Simulation summary

crystal	space group	system	theory	remark	net spin moment of the cell [μB]	largest spin moment on one atom [μB]
Cu2SiO3	Cmc2_1, #36	substitutional Al impurity at the Si site, 1 out of 6	DFT-PBEsol	doubtful	0.493	0.049